Relaxed structures from a DFT study of SiH4 adsorbed on Si-terminated Mo3Si(110) precovered with 3.7 PF3 per nm²

They can include metastable forms and reference structures, such as a clean host or a free molecule. Learned potentials proposed many of the starting structures, and made any amorphous part.

A slab (F15H4Mo48P5Si25), relaxed in rev-vdW-DF2 with the first 32 atoms held:
97
Lattice="11.9807 0 0 -3.9936 11.2955 0 0 0 27.5" pbc="T T F"
Si 5.99 0 6
Si 9.984 1.412 6
Si 1.997 2.824 6
Si 5.99 4.236 6
Si -1.997 5.648 6
Si 1.997 7.06 6
Si 5.99 8.472 6
Si -1.997 9.884 6
Mo 0.499 0.706 6.865
Mo 3.494 0.706 6.865
Mo -0.499 3.53 6.865
Mo 8.486 3.53 6.865
Mo 4.493 6.354 6.865
Mo 7.488 6.354 6.865
Mo 0.499 9.178 6.865
Mo 3.494 9.178 6.865
Mo 7.987 0.706 7.729
Mo 5.99 2.118 7.729
Mo 3.994 3.53 7.729
Mo 1.997 4.942 7.729
Mo 0 6.354 7.729
Mo -1.997 7.766 7.729
Mo 7.987 9.178 7.729
Mo 5.99 10.589 7.729
Mo 1.498 2.118 8.594
Mo 10.483 2.118 8.594
Mo 6.489 4.942 8.594
Mo 9.485 4.942 8.594
Mo 2.496 7.766 8.594
Mo 5.491 7.766 8.594
Mo -1.498 10.589 8.594
Mo 1.498 10.589 8.594
Si 3.996 1.412 9.428
Si 7.987 2.823 9.443
Si 0.001 4.227 9.435
Si 3.994 5.647 9.432
Si 7.985 7.063 9.422
Si 0.005 8.472 9.44
Si 3.979 9.881 9.444
Si 7.982 11.287 9.435
Mo 9.418 0.633 10.308
Mo 6.543 0.779 10.329
Mo 5.44 3.446 10.32
Mo 2.547 3.61 10.322
Mo 1.451 6.27 10.316
Mo -1.395 6.407 10.299
Mo -2.548 9.098 10.309
Mo 6.498 9.281 10.307
Mo 2.005 0.705 11.134
Mo -0.02 2.093 11.13
Mo 8.011 4.961 11.121
Mo 5.979 6.365 11.142
Mo 0.012 10.601 11.149
Mo 9.987 3.526 11.157
Mo 3.975 7.754 11.161
Mo 1.985 9.17 11.158
Mo 8.4 7.644 12.014
Mo 0.389 4.776 12.247
Mo 3.581 5.032 12.249
Mo 4.365 10.433 12.248
Mo 4.398 2.033 12.256
Mo 7.605 2.29 12.256
Mo -0.408 7.899 12.267
Mo 7.584 10.697 12.268
Si 9.927 1.297 12.644
Si 1.984 2.84 12.624
Si 5.993 4.216 12.611
Si -1.953 5.768 12.644
Si 6.075 8.541 12.648
Si -2.031 9.83 12.633
Si 6.031 0.115 12.678
Si 1.933 6.946 12.667
H 4.571 1.963 14.062
H 3.394 5.089 14.056
Si 3.983 3.528 14.4
P 7.816 2.693 14.617
P 0.116 4.447 14.607
P -0.391 8.238 14.631
P 4.078 9.916 14.571
P 7.872 10.771 14.637
F 2.913 8.903 14.923
F -0.14 2.963 15.092
F 7.907 4.205 15.088
F 1.122 0.297 15.193
F -0.006 9.683 15.155
H 2.862 3.124 15.299
H 5.094 3.933 15.311
F 9.08 2.207 15.432
F -1.095 5.091 15.41
F 5.187 9.178 15.437
F -1.678 8.014 15.51
F 8.077 9.46 15.485
F 10.783 0.135 15.581
F 0.605 7.446 15.573
F 6.73 2.207 15.652
F 1.23 4.826 15.657
F 3.718 11.007 15.655

A slab (F15H4Mo48P5Si25), relaxed in rev-vdW-DF2 with the first 32 atoms held:
97
Lattice="11.9807 0 0 -3.9936 11.2955 0 0 0 27.5" pbc="T T F"
Si 5.99 0 6
Si 9.984 1.412 6
Si 1.997 2.824 6
Si 5.99 4.236 6
Si -1.997 5.648 6
Si 1.997 7.06 6
Si 5.99 8.472 6
Si -1.997 9.884 6
Mo 0.499 0.706 6.865
Mo 3.494 0.706 6.865
Mo -0.499 3.53 6.865
Mo 8.486 3.53 6.865
Mo 4.493 6.354 6.865
Mo 7.488 6.354 6.865
Mo 0.499 9.178 6.865
Mo 3.494 9.178 6.865
Mo 7.987 0.706 7.729
Mo 5.99 2.118 7.729
Mo 3.994 3.53 7.729
Mo 1.997 4.942 7.729
Mo 0 6.354 7.729
Mo -1.997 7.766 7.729
Mo 7.987 9.178 7.729
Mo 5.99 10.589 7.729
Mo 1.498 2.118 8.594
Mo 10.483 2.118 8.594
Mo 6.489 4.942 8.594
Mo 9.485 4.942 8.594
Mo 2.496 7.766 8.594
Mo 5.491 7.766 8.594
Mo -1.498 10.589 8.594
Mo 1.498 10.589 8.594
Si 0 0.004 9.442
Si 3.994 1.408 9.434
Si 7.987 2.82 9.439
Si 0.003 4.238 9.43
Si 4.001 5.645 9.42
Si 7.989 7.07 9.439
Si 0.006 8.479 9.426
Si 3.988 9.879 9.45
Mo 9.428 0.628 10.308
Mo 6.545 0.773 10.329
Mo 5.441 3.442 10.321
Mo 2.558 3.603 10.318
Mo 1.478 6.238 10.309
Mo -1.437 6.438 10.308
Mo -2.584 9.132 10.308
Mo 6.533 9.255 10.309
Mo -0.005 2.133 11.129
Mo 9.994 3.541 11.139
Mo 7.999 4.956 11.118
Mo 5.984 6.354 11.141
Mo 1.988 9.165 11.142
Mo 2.006 0.719 11.164
Mo 3.986 7.747 11.156
Mo -0.003 10.598 11.162
Mo -0.404 7.884 12.019
Mo 4.39 2.028 12.25
Mo 3.604 5.033 12.235
Mo 7.606 10.774 12.236
Mo 7.597 2.269 12.261
Mo 0.407 4.859 12.304
Mo 8.402 7.638 12.273
Mo 4.36 10.415 12.255
Si 9.915 1.326 12.621
Si 1.973 2.895 12.645
Si 6.008 4.205 12.624
Si -1.972 5.704 12.642
Si 6.066 8.561 12.626
Si 6.03 0.11 12.672
Si 1.946 6.97 12.654
Si -2.038 9.767 12.659
H 3.471 5.117 14.047
H 4.566 1.969 14.056
Si 3.999 3.539 14.396
P 11.942 0.056 14.555
P 7.886 2.557 14.62
P 0.244 5.234 14.65
P 8.099 7.342 14.629
P 3.994 9.843 14.565
F 0.201 1.587 14.895
F 2.72 8.951 14.883
F 6.866 6.441 15.047
F 8.137 4.036 15.114
F -0.189 6.649 15.213
H 2.87 3.156 15.297
H 5.132 3.913 15.295
F 9.112 1.932 15.408
F 5.014 8.95 15.391
F -2.778 10.832 15.38
F -0.768 4.34 15.474
F 1.474 5.069 15.634
F 9.169 6.649 15.561
F 7.798 8.546 15.604
F 6.777 2.158 15.669
F 3.746 10.916 15.696
F 6.854 11.079 15.657

A slab (F15H4Mo48P5Si25), relaxed in rev-vdW-DF2 with the first 32 atoms held:
97
Lattice="11.9807 0 0 -3.9936 11.2955 0 0 0 27.5" pbc="T T F"
Si 5.99 0 6
Si 9.984 1.412 6
Si 1.997 2.824 6
Si 5.99 4.236 6
Si -1.997 5.648 6
Si 1.997 7.06 6
Si 5.99 8.472 6
Si -1.997 9.884 6
Mo 0.499 0.706 6.865
Mo 3.494 0.706 6.865
Mo -0.499 3.53 6.865
Mo 8.486 3.53 6.865
Mo 4.493 6.354 6.865
Mo 7.488 6.354 6.865
Mo 0.499 9.178 6.865
Mo 3.494 9.178 6.865
Mo 7.987 0.706 7.729
Mo 5.99 2.118 7.729
Mo 3.994 3.53 7.729
Mo 1.997 4.942 7.729
Mo 0 6.354 7.729
Mo -1.997 7.766 7.729
Mo 7.987 9.178 7.729
Mo 5.99 10.589 7.729
Mo 1.498 2.118 8.594
Mo 10.483 2.118 8.594
Mo 6.489 4.942 8.594
Mo 9.485 4.942 8.594
Mo 2.496 7.766 8.594
Mo 5.491 7.766 8.594
Mo -1.498 10.589 8.594
Mo 1.498 10.589 8.594
Si 3.991 1.416 9.422
Si 7.994 2.828 9.419
Si -0.003 4.236 9.444
Si 3.987 5.655 9.425
Si 7.988 7.064 9.448
Si 0.003 8.475 9.447
Si 3.995 9.88 9.444
Si -3.983 11.29 9.437
Mo 9.471 0.596 10.303
Mo 6.553 0.788 10.3
Mo 5.394 3.469 10.298
Mo 2.537 3.624 10.326
Mo 1.44 6.283 10.325
Mo -1.442 6.432 10.317
Mo -2.542 9.104 10.32
Mo 6.548 9.242 10.31
Mo 2.018 0.719 11.144
Mo -0.008 2.105 11.138
Mo 9.985 3.515 11.146
Mo 7.995 4.939 11.117
Mo 2.002 9.182 11.144
Mo 0.015 10.614 11.142
Mo 5.975 6.344 11.157
Mo 3.985 7.755 11.158
Mo 7.576 2.235 12.019
Mo 7.608 10.739 12.243
Mo 4.408 2.033 12.254
Mo 0.406 4.811 12.275
Mo 3.607 5.032 12.252
Mo 8.35 7.571 12.255
Mo -0.374 7.941 12.263
Mo 4.388 10.481 12.266
Si 6.024 0.094 12.645
Si 1.997 2.866 12.642
Si 6.015 4.152 12.614
Si -1.926 5.733 12.633
Si 6.034 8.581 12.633
Si -2.056 9.797 12.633
Si 9.898 1.329 12.661
Si 1.961 6.957 12.671
H 4.599 1.895 14.052
H 3.527 5.053 14.081
Si 4.085 3.487 14.415
P 0.196 4.664 14.646
P 7.888 6.934 14.551
P -0.071 8.556 14.566
P 4.124 10.256 14.624
P 7.978 11.115 14.587
F 7.659 5.386 14.826
F 0.682 9.931 14.817
F 1.31 0.604 14.99
F 3.25 9.023 15.086
F -0.201 3.246 15.216
H 2.965 3.136 15.339
H 5.264 3.804 15.286
F 6.558 7.414 15.28
F 7.434 0.076 15.513
F 10.993 0.693 15.472
F -0.905 5.478 15.451
F 1.383 4.975 15.637
F 0.792 7.692 15.574
F -1.254 8.858 15.564
F 8.133 9.919 15.604
F 5.33 9.968 15.603
F 8.856 7.175 15.764

A slab (F15H4Mo48P5Si25), relaxed in rev-vdW-DF2 with the first 32 atoms held:
97
Lattice="11.9807 0 0 -3.9936 11.2955 0 0 0 27.5" pbc="T T F"
Si 5.99 0 6
Si 9.984 1.412 6
Si 1.997 2.824 6
Si 5.99 4.236 6
Si -1.997 5.648 6
Si 1.997 7.06 6
Si 5.99 8.472 6
Si -1.997 9.884 6
Mo 0.499 0.706 6.865
Mo 3.494 0.706 6.865
Mo -0.499 3.53 6.865
Mo 8.486 3.53 6.865
Mo 4.493 6.354 6.865
Mo 7.488 6.354 6.865
Mo 0.499 9.178 6.865
Mo 3.494 9.178 6.865
Mo 7.987 0.706 7.729
Mo 5.99 2.118 7.729
Mo 3.994 3.53 7.729
Mo 1.997 4.942 7.729
Mo 0 6.354 7.729
Mo -1.997 7.766 7.729
Mo 7.987 9.178 7.729
Mo 5.99 10.589 7.729
Mo 1.498 2.118 8.594
Mo 10.483 2.118 8.594
Mo 6.489 4.942 8.594
Mo 9.485 4.942 8.594
Mo 2.496 7.766 8.594
Mo 5.491 7.766 8.594
Mo -1.498 10.589 8.594
Mo 1.498 10.589 8.594
Si 0.013 0 9.441
Si 3.997 1.417 9.431
Si 7.997 2.826 9.422
Si 0 4.234 9.445
Si 3.992 5.657 9.422
Si 7.989 7.063 9.438
Si -0.004 8.484 9.441
Si 3.992 9.883 9.445
Mo 9.47 0.6 10.308
Mo 6.554 0.78 10.319
Mo 5.432 3.446 10.308
Mo 2.544 3.615 10.319
Mo 1.402 6.305 10.308
Mo -1.442 6.427 10.305
Mo -2.551 9.099 10.334
Mo 6.541 9.254 10.305
Mo 2.017 0.724 11.146
Mo 0.006 2.114 11.148
Mo 9.99 3.517 11.15
Mo 7.991 4.944 11.136
Mo 5.991 6.358 11.136
Mo 3.979 7.767 11.15
Mo 1.991 9.182 11.148
Mo 0.011 10.614 11.146
Mo 7.578 2.239 12.023
Mo 3.578 5.067 12.022
Mo 8.376 7.61 12.187
Mo 4.438 2.041 12.309
Mo 0.423 4.803 12.26
Mo -0.408 7.915 12.254
Mo 4.387 10.472 12.26
Mo 7.598 10.726 12.254
Si 5.953 4.183 12.649
Si -1.922 5.728 12.627
Si 6.041 8.569 12.627
Si -2.039 9.823 12.648
Si 6.017 0.076 12.674
Si 9.905 1.329 12.662
Si 2.06 2.874 12.674
Si 1.945 6.958 12.662
H 8.368 7.597 14.119
P 0.248 4.487 14.618
P -0.226 8.305 14.602
P 4.148 10.201 14.618
P 7.905 11.027 14.602
P 4.6 2.27 14.666
H 8.209 5.246 14.986
H 6.201 6.67 14.988
F 1.15 0.614 15.053
F -0.286 3.077 15.096
Si 7.678 6.625 15.133
F 2.997 9.226 15.096
F 0.196 9.761 15.052
F 6.004 2.212 15.396
F 4.077 3.574 15.396
F 10.825 0.457 15.516
F -0.766 5.333 15.507
F 0.816 7.534 15.516
F 5.284 9.527 15.508
F 7.836 0.105 15.593
F 3.857 1.219 15.579
F 1.481 4.601 15.593
F -1.461 8.146 15.58
F 8.166 9.81 15.58
H 8.117 7.242 16.411

A slab (F15H4Mo48P5Si25), relaxed in rev-vdW-DF2 with the first 32 atoms held:
97
Lattice="11.9807 0 0 -3.9936 11.2955 0 0 0 27.5" pbc="T T F"
Si 5.99 0 6
Si 9.984 1.412 6
Si 1.997 2.824 6
Si 5.99 4.236 6
Si -1.997 5.648 6
Si 1.997 7.06 6
Si 5.99 8.472 6
Si -1.997 9.884 6
Mo 0.499 0.706 6.865
Mo 3.494 0.706 6.865
Mo -0.499 3.53 6.865
Mo 8.486 3.53 6.865
Mo 4.493 6.354 6.865
Mo 7.488 6.354 6.865
Mo 0.499 9.178 6.865
Mo 3.494 9.178 6.865
Mo 7.987 0.706 7.729
Mo 5.99 2.118 7.729
Mo 3.994 3.53 7.729
Mo 1.997 4.942 7.729
Mo 0 6.354 7.729
Mo -1.997 7.766 7.729
Mo 7.987 9.178 7.729
Mo 5.99 10.589 7.729
Mo 1.498 2.118 8.594
Mo 10.483 2.118 8.594
Mo 6.489 4.942 8.594
Mo 9.485 4.942 8.594
Mo 2.496 7.766 8.594
Mo 5.491 7.766 8.594
Mo -1.498 10.589 8.594
Mo 1.498 10.589 8.594
Si 0.001 0.011 9.428
Si 3.991 1.408 9.43
Si 7.983 2.829 9.437
Si -0.007 4.235 9.445
Si 3.999 5.646 9.437
Si 7.99 7.064 9.433
Si 0.01 8.476 9.428
Si 3.995 9.876 9.445
Mo 9.397 0.649 10.311
Mo 6.575 0.76 10.311
Mo 5.434 3.449 10.317
Mo 2.518 3.629 10.312
Mo 1.473 6.252 10.311
Mo -1.435 6.429 10.322
Mo -2.556 9.093 10.31
Mo 6.539 9.261 10.322
Mo 1.996 0.714 11.14
Mo 7.994 4.957 11.144
Mo 6.003 6.366 11.144
Mo 0.007 10.591 11.14
Mo -0.015 2.121 11.159
Mo 9.971 3.525 11.152
Mo 3.993 7.752 11.151
Mo 2.004 9.164 11.158
Mo 4.406 1.996 12.028
Mo -0.412 7.882 12.03
Mo 7.568 10.71 12.03
Mo 7.564 2.251 12.265
Mo 0.384 4.81 12.256
Mo 3.594 5.059 12.263
Mo 8.431 7.688 12.311
Mo 4.407 10.438 12.255
Si 5.955 4.187 12.639
Si 6.038 0.1 12.658
Si 9.921 1.305 12.671
Si 2.075 2.902 12.66
Si -1.978 5.722 12.671
Si 1.916 6.964 12.67
Si 6.054 8.515 12.671
Si -2.036 9.828 12.652
P 7.602 2.567 14.637
P 0.085 4.518 14.616
P 3.881 5.207 14.633
P 4.233 10.056 14.614
P 8.575 7.893 14.671
F -1.15 3.638 15.069
F 3.817 8.598 15.068
F 7.943 4.017 15.166
F 5.133 6.017 15.161
F -2.009 7.825 15.408
F 8.042 9.186 15.407
F 6.325 2.305 15.523
F 1.151 3.75 15.508
F 4.063 3.92 15.522
F 3.151 10.803 15.504
F 8.638 1.799 15.557
F -0.138 5.736 15.589
F 2.811 5.928 15.553
F 7.823 6.827 15.559
F 5.454 10.252 15.588
H 3.22 1.094 16.694
Si 3.416 1.385 18.145
H 4.37 2.519 18.298
H 3.966 0.176 18.82
H 2.106 1.748 18.755

A slab (F15H4Mo48P5Si25), relaxed in rev-vdW-DF2 with the first 32 atoms held:
97
Lattice="11.9807 0 0 -3.9936 11.2955 0 0 0 27.5" pbc="T T F"
Si 5.99 0 6
Si 9.984 1.412 6
Si 1.997 2.824 6
Si 5.99 4.236 6
Si -1.997 5.648 6
Si 1.997 7.06 6
Si 5.99 8.472 6
Si -1.997 9.884 6
Mo 0.499 0.706 6.865
Mo 3.494 0.706 6.865
Mo -0.499 3.53 6.865
Mo 8.486 3.53 6.865
Mo 4.493 6.354 6.865
Mo 7.488 6.354 6.865
Mo 0.499 9.178 6.865
Mo 3.494 9.178 6.865
Mo 7.987 0.706 7.729
Mo 5.99 2.118 7.729
Mo 3.994 3.53 7.729
Mo 1.997 4.942 7.729
Mo 0 6.354 7.729
Mo -1.997 7.766 7.729
Mo 7.987 9.178 7.729
Mo 5.99 10.589 7.729
Mo 1.498 2.118 8.594
Mo 10.483 2.118 8.594
Mo 6.489 4.942 8.594
Mo 9.485 4.942 8.594
Mo 2.496 7.766 8.594
Mo 5.491 7.766 8.594
Mo -1.498 10.589 8.594
Mo 1.498 10.589 8.594
Si 0.01 0.004 9.429
Si 3.995 1.404 9.446
Si 7.987 2.835 9.429
Si -0.003 4.232 9.431
Si 3.99 5.653 9.438
Si 7.979 7.058 9.446
Si 0.006 8.47 9.438
Si 3.997 9.888 9.434
Mo 9.425 0.622 10.309
Mo 6.539 0.788 10.323
Mo 5.403 3.474 10.311
Mo 2.582 3.583 10.311
Mo 1.441 6.274 10.316
Mo -1.476 6.453 10.311
Mo -2.52 9.076 10.311
Mo 6.55 9.252 10.322
Mo 0.008 2.12 11.141
Mo 9.983 3.537 11.141
Mo 4.001 7.781 11.143
Mo 2.009 9.189 11.143
Mo 2.004 0.692 11.161
Mo 7.972 4.944 11.161
Mo 5.977 6.348 11.153
Mo -0.001 10.575 11.153
Mo 7.567 2.239 12.031
Mo 0.414 4.82 12.028
Mo 7.576 10.704 12.031
Mo 4.409 1.965 12.257
Mo 3.57 5.076 12.263
Mo 8.371 7.635 12.257
Mo -0.398 7.881 12.263
Mo 4.438 10.512 12.31
Si 9.944 1.355 12.649
Si 1.963 7.011 12.641
Si 6.055 0.042 12.673
Si 2.046 2.924 12.662
Si 5.926 4.128 12.675
Si -1.918 5.727 12.66
Si 6.009 8.546 12.673
Si -2.076 9.787 12.675
P 4.228 1.586 14.617
P 3.618 5.392 14.635
P 8.072 7.338 14.616
P -0.117 8.03 14.636
P 4.581 10.716 14.673
F 3.799 0.13 15.066
F 6.842 6.449 15.065
F 3.967 6.842 15.16
F 1.133 8.842 15.163
F 8.049 0.718 15.407
F 5.977 10.642 15.409
F 3.153 2.34 15.51
F 2.342 5.137 15.522
F 9.141 6.575 15.507
F 0.065 6.742 15.524
F 5.45 1.77 15.592
F 4.652 4.623 15.556
F 7.839 8.551 15.592
F -1.188 8.75 15.556
F 3.823 9.655 15.56
H -0.169 3.821 16.995
H 10.645 1.854 17.818
Si -0.788 3.188 18.196
H 10.091 4.054 18.698
H 0.243 3.022 19.257

A slab (F15Mo48P5Si24), relaxed in rev-vdW-DF2 with the first 32 atoms held:
92
Lattice="11.9807 0 0 -3.9936 11.2955 0 0 0 27.5" pbc="T T F"
Si 5.99 0 6
Si 9.984 1.412 6
Si 1.997 2.824 6
Si 5.99 4.236 6
Si -1.997 5.648 6
Si 1.997 7.06 6
Si 5.99 8.472 6
Si -1.997 9.884 6
Mo 0.499 0.706 6.865
Mo 3.494 0.706 6.865
Mo -0.499 3.53 6.865
Mo 8.486 3.53 6.865
Mo 4.493 6.354 6.865
Mo 7.488 6.354 6.865
Mo 0.499 9.178 6.865
Mo 3.494 9.178 6.865
Mo 7.987 0.706 7.729
Mo 5.99 2.118 7.729
Mo 3.994 3.53 7.729
Mo 1.997 4.942 7.729
Mo 0 6.354 7.729
Mo -1.997 7.766 7.729
Mo 7.987 9.178 7.729
Mo 5.99 10.589 7.729
Mo 1.498 2.118 8.594
Mo 10.483 2.118 8.594
Mo 6.489 4.942 8.594
Mo 9.485 4.942 8.594
Mo 2.496 7.766 8.594
Mo 5.491 7.766 8.594
Mo -1.498 10.589 8.594
Mo 1.498 10.589 8.594
Si 3.993 1.407 9.43
Si 7.996 2.819 9.445
Si -0.007 4.229 9.434
Si 3.997 5.652 9.434
Si 7.978 7.056 9.434
Si -0.004 8.477 9.44
Si 3.987 9.874 9.445
Si 7.984 11.291 9.447
Mo 9.434 0.63 10.318
Mo 6.585 0.757 10.311
Mo 5.465 3.422 10.308
Mo 2.524 3.636 10.31
Mo 1.405 6.293 10.301
Mo -1.414 6.408 10.309
Mo -2.554 9.097 10.31
Mo 6.5 9.278 10.32
Mo 2.001 0.721 11.14
Mo -0.005 2.113 11.149
Mo 7.996 4.94 11.141
Mo 5.983 6.348 11.149
Mo 0.014 10.604 11.143
Mo 9.986 3.527 11.163
Mo 3.975 7.745 11.152
Mo 1.986 9.166 11.155
Mo 8.403 7.645 12.032
Mo 4.428 2.042 12.076
Mo 3.556 5.022 12.071
Mo 0.398 4.794 12.243
Mo 4.374 10.421 12.239
Mo 7.585 2.257 12.258
Mo -0.413 7.906 12.252
Mo 7.591 10.714 12.273
Si -2.032 9.829 12.628
Si 6.03 0.118 12.659
Si 9.923 1.31 12.662
Si 2.064 2.874 12.665
Si 5.923 4.183 12.66
Si -1.954 5.756 12.667
Si 1.93 6.933 12.654
Si 6.076 8.539 12.668
P 7.638 2.632 14.623
P 0.266 4.404 14.602
P -0.298 8.257 14.618
P 3.999 9.911 14.559
P 7.934 10.845 14.645
F 3.223 8.561 14.851
F 1.263 0.281 15.141
F -0.201 2.96 15.054
F 8.14 4.058 15.095
F 0.149 9.698 15.098
F 6.334 2.546 15.509
F 1.527 4.535 15.542
F -0.753 5.189 15.528
F 0.713 7.454 15.537
F -1.562 8.093 15.543
F 8.058 9.544 15.523
F 3.115 10.821 15.51
F 10.94 0.339 15.587
F 8.58 1.801 15.582
F 5.168 9.658 15.593
